First-principles data

PdSrPO6 (P312)
functional: DFT-PBEsol
compression modulus: 120 GPa